First-principles data

According to LAK on r²SCAN geometries, an In atom (neighbours O at 2.00, 2.03, 2.15 and 2.20 Å; nearest metal Zn at 3.11 Å; 2.33 Å from the defect) at an O vacancy (charge +2; the missing O was bonded to 1 In, 1 Ga and 1 Zn; nearest metals In at 2.3 Å, Zn at 2.4 Å, Ga at 2.8 Å, In at 3.1 Å and Ga at 3.4 Å) in low-density a-InGaZnO<sub>4</sub> model with ρ = 5.24 g·cm⁻³ (remark: such values missed their lab check, which had only other elements; a learned potential made the glass) has a C_Q(¹¹⁵In) of 650 MHz and an asymmetry parameter of the nuclear quadrupole interaction of 0.56.